Ru₃Ti (space group Pm3̄m, cubic), with the lattice vectors of TiCo₃
functional: HSE
near-Fermi-level density of states (DOS, window half-width ≈ 0.2 eV): 0.567 states/eV per atom
average vF: 8.515 10⁵ m/s

AsPTe₃ (space group P2/m, monoclinic)
functional: PBEsol+D3
arithmetic mean of the Voigt and Reuss shear moduli: 29.36 GPa
Young's modulus (Voigt–Reuss–Hill average): 73.48 GPa
Γ-point frequency of the computational cell's topmost phonon branch: 265.8 cm⁻¹
νH: 0.252